DFT results

formula, space group, system, functional, remark, result, measured
monoclinic indium gallium aluminum phosphide InGa2Al3P6, Pm, -, MACE-MPA-0 (machine-learned potential), -, formation energy -0.48 eV per atom, -
KEuPd5Zn5, Cmm2, on the lattice of KEuPd5Cu5, PBEsol, -, net magnetic moment 0.58 μB per atom, -
tetragonal potassium lanthanum zirconium oxide KLaZr2O6, P4/mmm, -, PBEsol, doubtful, hole mass (harmonic mean over directions) 1.605 m_e, -
MgCd2ZnTe4, Cm, -, MACE-MPA-0+D3(BJ) (machine-learned potential), -, volume 32.9 Å³ per atom, -
YSc4InN6, Cm, -, PBEsol, -, shortest distance from Sc to its first shell of neighbours 2.176 Å; longest distance from Sc to its first shell of neighbours 2.337 Å, -
rhombohedral gadolinium gallium boride GdGa3B3, R3m, -, PBEsol, -, lattice constant a 7.531 Å; lattice constant c 7.224 Å; density 5.600 g/cm³; mean distance to the nearest neighbour 1.965 Å, -
monoclinic ordered InGa0.5Al0.5O3, Cm, -, HSE06@PBE, -, calculated smallest direct gap 3.287 eV, -
germanium, -, 2D form, PBE+D3(BJ), -, density of states within about 0.2 eV of the Fermi level 0.186 states/eV per atom, -
monoclinic Ru-Rh compound RuRh, P2/m, +2.25% biaxial strain in the (010) plane, PBE, -, "density of states at the Fermi level 1.188 states/eV per atom; energy relative to the unstrained cell 23.96 meV/atom; mean in-plane stress, positive in tension 11.79 GPa", -
rhombohedral magnesium tin nitride, R3m, "+3% uniaxial strain along [0001], other dimensions held", PBE, -, lowest optical phonon at the zone centre (negative if imaginary) 123.1 cm⁻¹, -
B2 MgAg, Pm-3m, -1.5% biaxial strain in the (001) plane, TPSS, -, calculated band gap 0.00 eV, "unstrained MgAg (Pm-3m): band gap 0 eV (metallic, no gap)"
Co3Fe, Pm-3m, -, PBEsol, -, density of states within about 0.2 eV of the Fermi level 1.011 states/eV per atom; mean Fermi velocity 3.204 10⁵ m/s; spin polarisation near the Fermi level -66.20 %; largest spin moment on one atom 2.571 μB, -